First-principles data

Nb2WSi6 (C222), neutral niobium-on-tungsten antisite defect (Nb_W), 36-atom simulation cell, with respect to the elemental phases | r2SCAN+SOC (remark: doubtful: it includes the strain energy of another functional's geometry) | defect formation energy -0.92 eV
Ag2Te3Mo3O16 (C2), neutral vacancy on the oxygen sublattice (V_O) (site 3 of 8), 24-atom simulation cell, with respect to the elemental phases | DFT-r2SCAN | defect formation energy 2.92 eV
InGaS2 (I4/mcm), neutral S vacancy, 32-atom cell, from the pure elements | DFT-PBEsol | defect formation energy 2.26 eV
CuInAl4O8 (F-43m), neutral Cu-on-In antisite, 56-atom cell, from the pure elements | r2SCAN+rVV10 | defect formation energy 1.28 eV
SrZnGa (Imm2), neutral vacancy on the strontium sublattice (V_Sr) (16-fold site), 24-atom simulation cell, with respect to the elemental phases | DFT-r2SCAN | defect formation energy 2.30 eV
SrHfB2C2 (P-3m1), neutral vacancy on the strontium sublattice (V_Sr), 24-atom simulation cell, with respect to the elemental phases | LAK (remark: doubtful: it includes the strain energy of another functional's geometry) | defect formation energy -2.43 eV
Ca2HfIr3 (P63/mmc), neutral vacancy on the calcium sublattice (V_Ca), 36-atom simulation cell, with respect to the elemental phases | DFT-HSE06 (remark: doubtful: it includes the strain energy of another functional's geometry) | defect formation energy 2.07 eV
HfTa3C4 (I4/mmm), neutral vacancy on the carbon sublattice (V_C) (next to 1 Hf and 5 Ta), 32-atom simulation cell, with respect to the elemental phases | DFT-r2SCAN | defect formation energy 1.09 eV